DFT results

When the reaction O-H* + O-GeI3* → (O)2GeI2* + HI (later ligand exchange; following O-H* + GeI4 → O-GeI3* + HI; the grafted Ge is bonded to one O of the surface) on amorphous SiO₂ surface bearing 4.1 OH groups per nm² (A = 1.45 nm² per surface cell) is calculated with transition-state theory on RPBE//r2SCAN+rVV10 (remark: r2SCAN+rVV10 missed its lab check on barriers; one patch of a glass that a learned potential made), the log10 k (k in s⁻¹) at 100 °C is -8.3, the log10 k (k in s⁻¹) at 200 °C is -4.1, the log10 k (k in s⁻¹) at 300 °C is -1.3 and the log10 k (k in s⁻¹) at 400 °C is 0.6. We ran r2SCAN on r2SCAN+rVV10 geometries on a C atom (in C4F4; bonded to 2 F and C, and to O of the surface) of reacted hexafluorobutadiene (split into C4F4 (on Hf and O) and 2 × F (on Hf)) on clean monoclinic HfO₂(001) slab (surface coverage 0.95 nm⁻²) (remark: the surface is metastable, as it has a lower form; other products may be lower) and found that its atoms-in-molecules (AIM) charge on C in the ground state is 1.67 e. When the (10-10) surface of AlN, capped with one OH per top-layer Al and one H per top-layer N, after uptake of 6.5 HCl per nm² (surface area of 0.93 nm² per cell) is calculated with r2SCAN+rVV10 (remark: a rebuilt layer, which a real surface needn't reach; from a provisional projection; the starting surface has a lower form), the initial mean ICOHP of the Al–N back bonds that survive modification, for surface Al that ends up lifted and bonded to 2 added Cl is -5.42 eV and the mean post-modification ICOHP of the unbroken back bonds to nitrogen for a lifted surface aluminum atom bonded to 2 of the added chlorine atoms is -5.04 eV.